First-principles data

formula & symmetry & functional & remark & computed bandgap energy [eV] \\
\hline
Al$_{2}$IrO$_{6}$ & No. 136 & HSE06 hybrid DFT & - & 0.99 \\
Na2AuAs & Cmcm & HSE06 hybrid DFT & - & 0.69 \\
Cs$_{2}$ZnOF$_{2}$ & No. 63 & HSE06 hybrid DFT & - & 3.71 \\
double perovskite NaNdMnWO$_{6}$ & - & HSE06 hybrid DFT & 4f levels left out & 3.28 \\